PET-OMAD-S (machine-learned potential) predicts that MgO (+1.2% equibiaxial strain in (001)) has a strain-induced change in total energy of 2.624 meV/atom and an average in-plane normal stress (+ tensile, − compressive) of 3.640 GPa.
EAM (force field) predicts that TaNi2 (space group I4/mmm, No. 139) (+1% [110] uniaxial strain) (remark: doubtful: it relaxed to a cell whose proportions differ from the given one's by over 8%) has a strain-induced change in total energy of 0.607 meV/atom and a uniaxial stress σ (positive in tension) of 1.605 GPa.
r2SCAN+rVV10 predicts that B2NP (space group Amm2, No. 38) (-1.5% [100] uniaxial strain) has a strain-induced change in total energy of 3.584 meV/atom and a uniaxial stress σ (positive in tension) of -7.216 GPa.
LDA gives C (space group R-3m, No. 166) (-2.4% equibiaxial strain in (0001)) a strain-induced change in total energy of 44.37 meV/atom and an average in-plane normal stress (+ tensile, − compressive) of -34.56 GPa.
PET-OMAD-S+D3(BJ) (machine-learned potential) gives ZnO (uniaxial strain ∥ [0001]: +2%, transverse dimensions constant) a strain-induced change in total energy of 3.131 meV/atom and a uniaxial stress σ (positive in tension) of 4.283 GPa.
r2SCAN predicts that HfSiC2 (space group R3m, No. 160) (-1.2% equibiaxial strain in (0001)) has a strain-induced change in total energy of 4.250 meV/atom and an average in-plane normal stress (+ tensile, − compressive) of -4.383 GPa.
PBE predicts that CsCl-type RuSi (space group Pm-3m) (-1.5% uniaxial strain along [110]) has a strain-induced change in total energy of 1.744 meV/atom and a uniaxial stress σ (positive in tension) of -3.316 GPa.
WC gives fluorite-type BaF2 (+2.4% [001] uniaxial strain) a strain-induced change in total energy of 2.345 meV/atom and a uniaxial stress σ (positive in tension) of 1.609 GPa.
rigid-ion Morse (force field) predicts that K2NiF4-type Sr2TiO4 (-3% biaxial strain in (001), no Poisson relaxation) has a strain-induced change in total energy of 23.19 meV/atom and an average in-plane normal stress (+ tensile, − compressive) of -9.815 GPa.
SevenNet-l3i5 (machine-learned potential) gives HfPtSi (space group F-43m, No. 216) (+0.75% equibiaxial strain in (111)) a strain-induced change in total energy of 1.133 meV/atom and an average in-plane normal stress (+ tensile, − compressive) of 1.282 GPa.
PET-MAD-S 1.6 (machine-learned potential) predicts that AlN (+1% biaxial strain in (0001), no Poisson relaxation) has a strain-induced change in total energy of 3.139 meV/atom and an average in-plane normal stress (+ tensile, − compressive) of 4.725 GPa.
WC predicts that MgZnSSe (space group P3m1, No. 156) (-1% equibiaxial strain in (0001)) has a strain-induced change in total energy of 1.398 meV/atom and an average in-plane normal stress (+ tensile, − compressive) of -0.988 GPa.
non-SCC DFTB (tight binding) predicts that β-cristobalite SiO2 (space group I-42d, No. 122) (-1% equibiaxial strain in (001)) has a strain-induced change in total energy of 0.338 meV/atom and an average in-plane normal stress (+ tensile, − compressive) of -0.385 GPa.
PBEsol gives GaBP2 (space group R3m, No. 160) (uniaxial strain ∥ [11-20]: +4.5%, transverse dimensions constant) a strain-induced change in total energy of 18.46 meV/atom and a uniaxial stress σ (positive in tension) of 8.224 GPa.
PBEsol gives B1 LiCl (+3% equibiaxial strain in (110)) a strain-induced change in total energy of 6.051 meV/atom and an average in-plane normal stress (+ tensile, − compressive) of 2.062 GPa.
CHGNet 0.3.0 (machine-learned potential) gives delafossite AgInO2 (space group R-3m) (+3% biaxial strain in the (0001) plane) a strain-induced change in total energy of 11.86 meV/atom and an average in-plane normal stress (+ tensile, − compressive) of 3.596 GPa.
PET-OMat-S+D3(BJ) (machine-learned potential) predicts that GeSSe (space group P3m1, No. 156) (uniaxial strain ∥ [0001]: -1.5%, transverse dimensions constant) has a strain-induced change in total energy of 0.246 meV/atom and a uniaxial stress σ (positive in tension) of -0.410 GPa.
PET-OMat-S (machine-learned potential) predicts that InP (+2% biaxial strain in (111), no Poisson relaxation) has a strain-induced change in total energy of 9.130 meV/atom and an average in-plane normal stress (+ tensile, − compressive) of 2.623 GPa.
rSCAN predicts that hexagonal diamond Si (space group P63/mmc, No. 194) (uniaxial strain ∥ [11-20]: +2.4%, transverse dimensions constant) has a strain-induced change in total energy of 6.913 meV/atom and a uniaxial stress σ (positive in tension) of 4.517 GPa.
Stillinger-Weber (force field) gives ZnTe (-3.6% equibiaxial strain in (001)) a strain-induced change in total energy of 17.57 meV/atom and an average in-plane normal stress (+ tensile, − compressive) of -3.053 GPa.
CHGNet 0.3.0 (machine-learned potential) gives L12 PdCu3 (space group Pm-3m) (+1.6% biaxial strain in the (001) plane, other dimensions held) a strain-induced change in total energy of 5.751 meV/atom and an average in-plane normal stress (+ tensile, − compressive) of 4.253 GPa.
vdW-DF-C09 predicts that fluorite-type AuGa2 (+1.5% equibiaxial strain in (001)) (remark: doubtful) has a strain-induced change in total energy of 1.431 meV/atom.
Buckingham (force field) gives anatase TiO2 (space group I41/amd) (-1% biaxial strain in the (001) plane) a strain-induced change in total energy of 3.083 meV/atom and an average in-plane normal stress (+ tensile, − compressive) of -4.402 GPa.
PET-MAD-S 1.6 (machine-learned potential) predicts that MgZn2O3 (space group I-4m2, No. 119) (+3% [001] uniaxial strain) has a strain-induced change in total energy of 1.893 meV/atom and a uniaxial stress σ (positive in tension) of 1.845 GPa.
rev-vdW-DF2 gives GaAlP2 (space group P3m1, No. 156) (-1% equibiaxial strain in (0001)) a strain-induced change in total energy of 2.590 meV/atom and an average in-plane normal stress (+ tensile, − compressive) of -1.975 GPa.
r2SCAN predicts that AlB2N2P (space group P3m1, No. 156) (-1.5% equibiaxial strain in (0001)) has a strain-induced change in total energy of 6.961 meV/atom and an average in-plane normal stress (+ tensile, − compressive) of -7.522 GPa.
Tersoff (force field) gives SiC (space group P3m1, No. 156) (+2% [1-100] uniaxial strain) a strain-induced change in total energy of 5.667 meV/atom and a uniaxial stress σ (positive in tension) of 8.583 GPa.
PET-OMat-S (machine-learned potential) gives Ti2CSn MAX phase (+2% [0001] uniaxial strain) a strain-induced change in total energy of 4.126 meV/atom and a uniaxial stress σ (positive in tension) of 4.205 GPa.
PBE gives perovskite KTaO3 (+2.4% equibiaxial strain in (001)) a strain-induced change in total energy of 19.39 meV/atom and an average in-plane normal stress (+ tensile, − compressive) of 9.673 GPa.
LDA gives beta-Mg2Si (-0.5% equibiaxial strain in (110)) a strain-induced change in total energy of 0.606 meV/atom and an average in-plane normal stress (+ tensile, − compressive) of -0.724 GPa.
r2SCAN gives Na2HgO2 (space group I4/mmm) (-4.5% biaxial strain in the (001) plane) a strain-induced change in total energy of 23.84 meV/atom and an average in-plane normal stress (+ tensile, − compressive) of -5.895 GPa.
PET-OMat-S (machine-learned potential) predicts that Cd2STe (space group P-4m2, No. 115) (+1.5% biaxial strain in (001), no Poisson relaxation) has a strain-induced change in total energy of 3.878 meV/atom and an average in-plane normal stress (+ tensile, − compressive) of 1.287 GPa.